First-principles data

When CaMg₂Se₃ (Immm) is calculated with r²SCAN, the rms displacement at 298 K (Ca, a) is 0.095 Å, the rms displacement at 298 K (Ca, b) is 0.090 Å, the rms displacement at 298 K (Ca, c) is 0.099 Å, the rms displacement at 298 K (Mg, a) is 0.108 Å, the rms displacement at 298 K (Mg, b) is 0.132 Å and the rms displacement at 298 K (Mg, c) is 0.107 Å.